First-principles data

amorphous HfO2 with 6.7 OH per nm², reaction Ru(tmm)(CO)3 → Ru(tmm)(CO)2* + CO (Ru(tmm)(CO)3 = tricarbonyl(trimethylenemethane)ruthenium) at a full inhibitor layer of ethanol (bound by EtOH + OH* → C2H5O* + H2O; 5.9 per nm²), less one molecule per cell,, 1.19 nm² cell / HSE06-D3(BJ)//r2SCAN+rVV10 (remark: not checked against measurements; one patch of a glass that a learned potential made) / saddle-point energy relative to the isolated reactants 1.80 eV / activation barrier relative to the adsorbed state 2.49 eV / ETS(inhibited) − ETS(uninhibited), each at its best site 1.09 eV / ΔEr for forming the adsorbed products from the non-interacting reactants 1.64 eV / reaction energy including product desorption, relative to the separated reactants 2.01 eV
gas-phase reaction In(iPr-fmd)3 + H2O → In(OH)(iPr-fmd)2 + HiPr-fmd, iPr-fmd: N,N'-diisopropylformamidinato / transition-state theory on ωB97M-V (remark: not checked against measurements; the saddle lies below the separated products; the reactants first form a complex; the barrier from the reactants' complex may be much higher) / log10 of the rate per molecule in s⁻¹ at a co-reactant partial pressure of 100 Pa and 200 °C 5.3 / log10 of the rate per molecule in s⁻¹ at a co-reactant partial pressure of 100 Pa and 300 °C 5.8 / log10 of the rate per molecule in s⁻¹ at a co-reactant partial pressure of 100 Pa and 400 °C 5.4
the reaction Ni(iPr-amd)2* → Ni(iPr-amd)* + iPr-amd* on Al/Ni-terminated NiAl(110) precovered with 0.6 iPr-amd per nm², 1.64 nm² cell, iPr-amd: N,N'-diisopropylacetamidinate / harmonic transition-state theory on r2SCAN+rVV10//rev-vdW-DF2 (remark: the same calculation in rev-vdW-DF2 missed its lab check on clean surfaces' barriers; the barrier may be far too high, as the top wasn't joined to the reactant; any barrier to entering the layer is left out; no saddle, as the path falls straight to the products; may be too fast, as any rise to the separated fragments isn't counted) / log10 of the reactive sticking probability at 300 °C, assuming no blocking by the layer -0.3
gaseous Al(Me-amd), name: (N,N'-dimethylacetamidinato)aluminium / r2SCAN-D4//ωB97X-D3(BJ) (remark: not checked against measurements; the ion is at best metastable) / E(neutral) − E(anion) at the anion's equilibrium geometry 0.56 eV
an isolated pair of neutral Cd and Cs atoms, lowest electronic state found, head-on collision, by centre-of-mass energy / scalar-relativistic r2SCAN (remark: not checked against measurements) / classical turning point at 1 eV 2.773 Å / classical turning point at 3 eV 2.352 Å / classical turning point at 10 eV 1.930 Å / classical turning point at 30 eV 1.590 Å / classical turning point at 100 eV 1.259 Å / classical turning point at 300 eV 1.000 Å
a-InGaZnO (In:Ga:Zn = 2:1:2), O atom (bonded to 1 In and 2 Zn at 1.87 to 2.08 Å), non-defective cell, melt-quench realization 4 / HSE06 on r2SCAN geometries (remark: such values missed their lab check; a learned potential made the glass) / ¹⁷O C_Q 4.44 MHz
clean TiN(100) surface, C atom (bonded to 2 H and 2 C; 3.2 Å above the adsorbate-free surface's top heavy atom) of intact adsorbed butanal, adsorbed at an areal density of 0.86/nm² / r2SCAN ΔSCF on r2SCAN+rVV10 geometries (remark: not checked against measurements; the hole is probably overscreened in this small cell) / core-level C 1s binding-energy shift (relative to C bonded to 2 H and 2 C in gaseous butanal, 1.50 and 1.52 Å from its heavy neighbours, after adding the adsorbate-free surface's work function) -3.25 eV / final-state (screening) part of the C 1s shift (relative to C bonded to 2 H and 2 C in gaseous butanal, 1.50 and 1.52 Å from its heavy neighbours, after adding the adsorbate-free surface's work function) -2.02 eV
amorphous TiO2 surface bearing 4.1 OH groups per nm², reaction Ru(cymene)(chd) → Ru(cymene)* + chd (Ru(cymene)(chd) = (1,3-cyclohexadiene)(p-cymene)ruthenium), cell footprint 1.46 nm² / HSE06-D3(BJ)//r2SCAN+rVV10 (remark: r2SCAN+rVV10 missed its lab check on barriers; a higher saddle may lie on the way; a lower path may exist; a spin crossing wasn't calculated; one patch of a glass that a learned potential made; the saddle covers only part of the step) / activation barrier relative to the adsorbed state 1.49 eV / saddle-point energy relative to the isolated reactants -0.07 eV
one H2 molecule on free-standing monolayer h-BN with a four-atom hole (one N and its three neighbours) whose 6 rim atoms each carry one H, physisorbed / r2SCAN+rVV10 / minimum molecule–sheet distance d(H_mol–N_sheet) 3.06 Å / H-H bond length in the molecule 0.744 Å / maximum atomic displacement in the sheet 0.01 Å / total spin magnetic moment 0.00 μB
pristine Ru(0001), reaction CF3COOH → O2CCF3* + H*, cell footprint 1.01 nm² / RPBE//r2SCAN+rVV10 (remark: not checked against measurements) / ΔE_rxn (separated reactants → adsorbed products, surface annealed) -1.01 eV
amorphous SiO2 surface bearing 4.1 OH groups per nm², reaction O-H* + HfCpCl3 → O-Hf(C5H5)Cl2* + HCl (HfCpCl3 = trichloro(cyclopentadienyl)hafnium) at a full inhibitor layer of (dimethylamino)trimethylsilane (bound by SiMe3(NMe2) + H* → SiC3H9* + C2H7N; 2.8 per nm²), cell footprint 1.45 nm² / HSE06-D3(BJ)//r2SCAN+rVV10 (remark: not checked against measurements; one patch of a glass that a learned potential made; the slab has a lower form) / saddle-point energy relative to the isolated reactants 1.60 eV / activation barrier relative to the adsorbed state 2.26 eV / ETS(inhibited) − ETS(uninhibited), each at its best site 2.10 eV / ΔEr for forming the adsorbed products from the non-interacting reactants 1.20 eV / reaction energy including product desorption, relative to the separated reactants 0.94 eV
intermediate of the gas-phase silylation Ir(acac)(cod) + Si2H6 → Ir(SiH3)(cod) + SiH3OC(CH3)(CHC(CH3)(O)), singlet, whose only reacting bonds are the old Ir-O and the new Ir-Si; acac: acetylacetonate, cod: 1,5-cyclooctadiene / r2SCAN-D4//ωB97X-D3(BJ) (remark: not checked against measurements) / H(298 K) − ΣH(free reactants, 298 K) -73.5 kJ/mol
hexagonal InAs (space group P6_3mc), I1 stacking fault on (0001) / LDA on r2SCAN geometries / fault-induced potential step ΔV (electron potential energy), crossing towards the cation face -0.006 eV
the reaction Ni(EtCp)* → Ni* + (EtCp)* on Ni-terminated δ-Ni2Si(100) (axes b < a < c) / harmonic transition-state theory on r2SCAN+rVV10//rev-vdW-DF2 (remark: the same calculation in rev-vdW-DF2 missed its lab check on barriers) / decadic logarithm of the forward rate coefficient in s⁻¹ at 200 °C 3.1 / decadic logarithm of the forward rate coefficient in s⁻¹ at 300 °C 4.9 / decadic logarithm of the forward rate coefficient in s⁻¹ at 400 °C 6.1 / log10 of the reverse rate constant in s⁻¹ at 300 °C, per site at unit coverages 9.6
splitting of adsorbed CH2 into adsorbed CH and one hydrogen adatom on Si-terminated CoSi2(111) with silicon predeposited at an areal density of 16.1 atoms/nm², 1.12 nm² of surface per periodic cell / harmonic transition-state theory on r2SCAN+rVV10//rev-vdW-DF2 (remark: the same calculation in rev-vdW-DF2 missed its lab check on clean surfaces' barriers) / decadic logarithm of the forward rate coefficient in s⁻¹ at 200 °C -4.5 / decadic logarithm of the forward rate coefficient in s⁻¹ at 300 °C -1.4 / decadic logarithm of the forward rate coefficient in s⁻¹ at 400 °C 0.8 / log10 of the reverse rate constant in s⁻¹ at 300 °C, per site at unit coverages 2.4
a-InGaZnO (In:Ga:Zn = 1:2:1), O atom (neighbours Ga at 1.84 Å (which has 4 O), Ga at 1.89 Å (4 O), In at 2.17 Å (5 O); 2.66 Å from the defect) at an O vacancy (charge 0; the missing O was bonded to 3 Ga; nearest metals Ga at 1.6 Å, Ga at 1.6 Å, Ga at 2.4 Å, Ga at 3.2 Å and Zn at 3.4 Å), broadening width 1 eV, energies corrected to reproduce the experimental peak in ZnO / r2SCAN with half a core hole (remark: not checked against measurements; a learned potential made the glass) / O K-edge σ_abs at peak 1 of 5 0.97 Mb / maximum cross-section σ_max of O K-edge absorption peak 2 of 5 0.84 Mb / O K-edge XANES intensity at the top of peak 3 of 5 (as a cross section) 0.98 Mb / O K-edge absorption cross section at the 4th of 5 peaks 0.94 Mb / O K-edge absorption cross section at the 5th of 5 peaks 0.45 Mb